Calculated properties

crystal; symmetry; theory; result
monoclinic Li2Al2Te3Se; C2, no. 5; r2SCAN+rVV10; "mh at 17° to [100] 0.35 m_e; m*h,b 1.7 m_e; effective mass of holes at 17° to the ab-plane normal 5.3 m_e"
Ba2In4GaSn3; P-4m2; r2SCAN meta-GGA; "magnitude of the Ga quadrupole coupling constant 23.6 MHz; highest ν_NQR(Ga) 11.8 MHz"